{"compound": "amorphous In-Ga-Zn oxide (In:Ga:Zn = 3:1:2)", "system": "Zn atom (neighbours O at 1.90, 1.90 and 1.94 Å; H at 1.84 Å; nearest metal Ga at 2.92 Å; 1.84 Å from the defect) at an O vacancy holding two H (charge +2; as one H on metal and a hydroxyl; the missing O was bonded to 1 In and 2 Zn; nearest metals Zn at 1.9 Å, Zn at 2.0 Å, In at 2.1 Å, In at 3.3 Å and Ga at 3.4 Å)", "method": "r²SCAN", "remark": "not checked against measurements; a learned potential made the glass; without the cell's charged background, about 0.2 eV higher per unit of positive charge; with the core hole its sign may differ", "initial-state Zn 1s binding energy relative to the average for zinc in the defect-free film [eV]": 0.77, "initial-state contribution to the Zn 1s binding energy shift, referenced to the same atom with no defect present [eV]": 1.16}
{"compound": "amorphous InGaZnO_x (In/Ga/Zn molar ratio 2/1/2)", "system": "Zn atom (bonded to 5 O; to 4 O without the defect; 3.91 Å from the defect) at interstitial H (charge -1; as H on metal; nearest metals Ga at 1.7 Å, In at 1.8 Å, Zn at 3.0 Å, In at 3.0 Å and Zn at 3.1 Å)", "method": "r²SCAN", "remark": "not checked against measurements; a learned potential made the glass; usually not the lowest form at this charge; includes a lasting rearrangement of the glass; without the cell's charged background, about 0.2 eV higher per unit of positive charge; with the core hole its sign may differ", "initial-state Zn 1s binding energy relative to the average for zinc in the defect-free film [eV]": -0.14, "initial-state contribution to the Zn 1s binding energy shift, referenced to the same atom with no defect present [eV]": -0.34}
{"compound": "amorphous InGaZnO4", "system": "Zn atom (bonded to 4 O; 3.63 Å from the defect) at an O vacancy with one H 4.0 Å away (charge -1; as H on metal; the missing O was bonded to 1 In, 1 Ga and 1 Zn; the metals nearest to the vacant site are Ga at 1.4 Å, In at 1.7 Å, Zn at 2.2 Å, Zn at 3.3 Å and In at 3.5 Å)", "method": "r²SCAN", "remark": "not checked against measurements; a learned potential made the glass; metals trap two of the electrons, and in HSE06 such forms are almost never as stable as charge +1; without the cell's charged background, about 0.2 eV higher per unit of positive charge; with the core hole its sign may differ", "initial-state Zn 1s binding energy relative to the average for zinc in the defect-free film [eV]": -0.24, "initial-state contribution to the Zn 1s binding energy shift, referenced to the same atom with no defect present [eV]": 0.09}
{"compound": "amorphous GaZnO_x (Ga/Zn = 1/1)", "system": "Zn atom (bonded to 4 O; 3.83 Å from the defect) at an O vacancy holding one H (charge +1; as H on metal; the missing O was bonded to 2 Ga and 1 Zn; nearest metals Ga at 1.8 Å, Zn at 2.0 Å, Ga at 2.8 Å, Ga at 3.5 Å and Ga at 3.6 Å)", "method": "r²SCAN", "remark": "not checked against measurements; a learned potential made the glass; without the cell's charged background, about 0.2 eV higher per unit of positive charge; with the core hole its sign may differ", "initial-state Zn 1s binding energy relative to the average for zinc in the defect-free film [eV]": -0.42, "initial-state contribution to the Zn 1s binding energy shift, referenced to the same atom with no defect present [eV]": -0.06}
{"compound": "amorphous GaZnO_x (Ga/Zn = 1/2)", "system": "Zn atom (with a share of the trapped electrons; neighbours O at 1.95, 1.95 and 2.02 Å; nearest metal Ga at 2.51 Å; 1.42 Å from the defect) at an O vacancy (charge 0; the missing O was bonded to 1 Ga and 3 Zn; nearest metals Zn at 1.4 Å, Ga at 1.7 Å, Zn at 1.9 Å, Zn at 2.4 Å and Zn at 3.4 Å)", "method": "r²SCAN", "remark": "not checked against measurements; a learned potential made the glass; with the core hole its sign may differ", "initial-state Zn 1s binding energy relative to the average for zinc in the defect-free film [eV]": 0.36, "initial-state contribution to the Zn 1s binding energy shift, referenced to the same atom with no defect present [eV]": 0.93}
{"compound": "amorphous InZnO_x (In/Zn = 1/1)", "system": "Zn atom (bonded to 4 O; 3.91 Å from the defect) at an O vacancy (charge 0; the missing O was bonded to 1 In and 2 Zn; nearest metals Zn at 1.4 Å, Zn at 1.7 Å, In at 1.9 Å, Zn at 3.4 Å and Zn at 3.5 Å)", "method": "r²SCAN", "remark": "not checked against measurements; a learned potential made the glass; with the core hole its sign may differ", "initial-state Zn 1s binding energy relative to the average for zinc in the defect-free film [eV]": -0.25, "initial-state contribution to the Zn 1s binding energy shift, referenced to the same atom with no defect present [eV]": -0.01}
{"compound": "amorphous InZnO_x (In/Zn = 1/5)", "system": "Zn atom (bonded to 4 O; 3.45 Å from the defect) at an O vacancy holding one H (charge +1; as H on metal; the missing O was bonded to 1 In and 3 Zn; nearest metals Zn at 2.0 Å, Zn at 2.2 Å, In at 2.6 Å, Zn at 2.7 Å and Zn at 3.2 Å)", "method": "r²SCAN", "remark": "not checked against measurements; a learned potential made the glass; without the cell's charged background, about 0.2 eV higher per unit of positive charge; with the core hole its sign may differ", "initial-state Zn 1s binding energy relative to the average for zinc in the defect-free film [eV]": -0.05, "initial-state contribution to the Zn 1s binding energy shift, referenced to the same atom with no defect present [eV]": 0.10}
{"compound": "amorphous InGaZnO_x (In/Ga/Zn molar ratio 4/2/3)", "system": "Zn atom (bonded to 4 O; 3.86 Å from the defect) at interstitial H (charge +1; as a hydroxyl; nearest metals In at 2.6 Å, In at 2.7 Å, In at 2.8 Å, In at 2.9 Å and Ga at 3.1 Å)", "method": "r²SCAN", "remark": "not checked against measurements; a learned potential made the glass; without the cell's charged background, about 0.2 eV higher per unit of positive charge; with the core hole its sign may differ", "initial-state Zn 1s binding energy relative to the average for zinc in the defect-free film [eV]": -0.17, "initial-state contribution to the Zn 1s binding energy shift, referenced to the same atom with no defect present [eV]": 0.07}
{"compound": "amorphous InZnO_x (In/Zn = 1/2)", "system": "Zn atom (bonded to 4 O; 2.73 Å from the defect) at an O vacancy with one H 2.5 Å away (charge -1; as H on metal; the missing O was bonded to 1 In and 3 Zn; the metals nearest to the vacant site are In at 1.6 Å, Zn at 1.8 Å, Zn at 1.8 Å, Zn at 2.1 Å and In at 3.4 Å)", "method": "r²SCAN", "remark": "not checked against measurements; a learned potential made the glass; it may ionize in a larger cell; metals trap two of the electrons, and in HSE06 such forms are almost never as stable as charge +1; without the cell's charged background, about 0.2 eV higher per unit of positive charge; with the core hole its sign may differ", "initial-state Zn 1s binding energy relative to the average for zinc in the defect-free film [eV]": 0.14, "initial-state contribution to the Zn 1s binding energy shift, referenced to the same atom with no defect present [eV]": -0.11}
{"compound": "amorphous InZnO_x (In/Zn = 2/1)", "system": "Zn atom (bonded to 4 O; 3.94 Å from the defect) at interstitial H (charge -1; as a hydroxyl; nearest metals Zn at 2.3 Å, Zn at 2.4 Å, Zn at 2.7 Å, In at 2.7 Å and In at 3.0 Å)", "method": "r²SCAN", "remark": "not checked against measurements; a learned potential made the glass; it may ionize in a larger cell; metals trap two of the electrons, and in HSE06 such forms are almost never as stable as charge +1; without the cell's charged background, about 0.2 eV higher per unit of positive charge; with the core hole its sign may differ", "initial-state Zn 1s binding energy relative to the average for zinc in the defect-free film [eV]": 0.12, "initial-state contribution to the Zn 1s binding energy shift, referenced to the same atom with no defect present [eV]": 0.20}
{"compound": "amorphous GaZnO_x (Ga/Zn = 1/5)", "system": "Zn atom (bonded to 4 O; 3.17 Å from the defect) at an O vacancy holding one H (charge -1; as H on metal; the missing O was bonded to 2 Ga and 1 Zn; nearest metals Ga at 1.4 Å, Ga at 1.6 Å, Zn at 1.7 Å, Zn at 3.2 Å and Zn at 3.3 Å)", "method": "r²SCAN", "remark": "not checked against measurements; a learned potential made the glass; it may ionize in a larger cell; metals trap two of the electrons, and in HSE06 such forms are almost never as stable as charge +1; without the cell's charged background, about 0.2 eV higher per unit of positive charge; with the core hole its sign may differ", "initial-state Zn 1s binding energy relative to the average for zinc in the defect-free film [eV]": -0.17, "initial-state contribution to the Zn 1s binding energy shift, referenced to the same atom with no defect present [eV]": -0.02}
{"compound": "amorphous InGaZnO_x (In/Ga/Zn molar ratio 1/3/6)", "system": "Zn atom (bonded to 5 O; 3.32 Å from the defect) at an O vacancy holding one H (charge -1; as H on metal; the missing O was bonded to 1 In, 1 Ga and 2 Zn; nearest metals Zn at 1.9 Å, Zn at 2.0 Å, Ga at 2.0 Å, In at 2.2 Å and Zn at 2.8 Å)", "method": "r²SCAN", "remark": "not checked against measurements; a learned potential made the glass; it may ionize in a larger cell; metals trap two of the electrons, and in HSE06 such forms are almost never as stable as charge +1; without the cell's charged background, about 0.2 eV higher per unit of positive charge; with the core hole its sign may differ", "initial-state Zn 1s binding energy relative to the average for zinc in the defect-free film [eV]": 0.11, "initial-state contribution to the Zn 1s binding energy shift, referenced to the same atom with no defect present [eV]": -0.07}
{"compound": "amorphous InZnO_x (In/Zn = 1/3)", "system": "Zn atom (bonded to 4 O; 2.67 Å from the defect) at interstitial H (charge -1; as H on metal; nearest metals Zn at 1.6 Å, Zn at 1.7 Å, Zn at 2.7 Å, In at 2.9 Å and Zn at 3.2 Å)", "method": "r²SCAN", "remark": "not checked against measurements; a learned potential made the glass; usually not the lowest form at this charge; includes a lasting rearrangement of the glass; without the cell's charged background, about 0.2 eV higher per unit of positive charge; with the core hole its sign may differ", "initial-state Zn 1s binding energy relative to the average for zinc in the defect-free film [eV]": -0.55, "initial-state contribution to the Zn 1s binding energy shift, referenced to the same atom with no defect present [eV]": -0.02}
{"compound": "amorphous InGaZnO_x (In/Ga/Zn molar ratio 1/1/4)", "system": "Zn atom (bonded to 4 O; 3.31 Å from the defect) at interstitial H (charge +1; as a hydroxyl; nearest metals Zn at 2.4 Å, Ga at 2.4 Å, Zn at 2.6 Å, In at 2.7 Å and Ga at 3.3 Å)", "method": "r²SCAN", "remark": "not checked against measurements; a learned potential made the glass; includes a lasting rearrangement of the glass; without the cell's charged background, about 0.2 eV higher per unit of positive charge; with the core hole its sign may differ", "initial-state Zn 1s binding energy relative to the average for zinc in the defect-free film [eV]": -0.17, "initial-state contribution to the Zn 1s binding energy shift, referenced to the same atom with no defect present [eV]": -0.20}
{"compound": "amorphous InGaZnO_x (In/Ga/Zn molar ratio 10/1/1)", "system": "Zn atom (bonded to 4 O; 2.95 Å from the defect) at interstitial H (charge -1; as a hydroxyl; nearest metals In at 2.6 Å, In at 2.6 Å, In at 2.8 Å, In at 2.9 Å and Zn at 2.9 Å)", "method": "r²SCAN", "remark": "not checked against measurements; a learned potential made the glass; metals trap two of the electrons, and in HSE06 such forms are almost never as stable as charge +1; includes a lasting rearrangement of the glass; without the cell's charged background, about 0.2 eV higher per unit of positive charge; with the core hole its sign may differ", "initial-state Zn 1s binding energy relative to the average for zinc in the defect-free film [eV]": 0.26, "initial-state contribution to the Zn 1s binding energy shift, referenced to the same atom with no defect present [eV]": 0.20}
{"compound": "amorphous In-Ga-Zn oxide (In:Ga:Zn = 2:1:3)", "system": "Zn atom (bonded to 4 O; 3.56 Å from the defect) at an O vacancy holding one H (charge -1; as H on metal; the missing O was bonded to 2 In and 1 Ga; nearest metals In at 1.9 Å, Ga at 1.9 Å, In at 2.4 Å, Zn at 2.6 Å and Zn at 3.3 Å)", "method": "r²SCAN", "remark": "not checked against measurements; a learned potential made the glass; it may ionize in a larger cell; metals trap two of the electrons, and in HSE06 such forms are almost never as stable as charge +1; without the cell's charged background, about 0.2 eV higher per unit of positive charge; with the core hole its sign may differ", "initial-state Zn 1s binding energy relative to the average for zinc in the defect-free film [eV]": 0.10, "initial-state contribution to the Zn 1s binding energy shift, referenced to the same atom with no defect present [eV]": -0.03}